First-principles data

Crystal; Space group; Case; Method; Remark; Surface formation energy [J/m²]; observed
monoclinic Mg15OsSi16O48(11-1) surface; Cm; -; DFT (r2SCAN); -; 0.96; -
tetragonal AgCuHgGeTe4(123) surface; I-4; -; DFT (r2SCAN); -; 0.34; -
Ni3B; Pnma; (210) surface, no spin; DFT (PBEsol); -; 2.97; -
triclinic Hg3Cd8MnTe12(10-1) surface; P1; -; r2SCAN+rVV10; -; 0.34; -
rhombohedral RbCeTe2(10-14) surface; R-3m; -; DFT (r2SCAN); -; 0.28; -
zinc-blende ZnTe(001) surface; -; -; r2SCAN+rVV10; -; 0.57; ZnTe (F-43m): surface energy = 0.56 J/m² ((110) face, fracture energy, fracture experiments)
triclinic Na4BaTi2Si10B2O30(100) surface; P-1; -; DFT (r2SCAN); -; 1.00; -
PtGa3(NO2)4(NO3)16; C2; (111) surface; r2SCAN+rVV10; perhaps lowered by a distortion; 0.21; -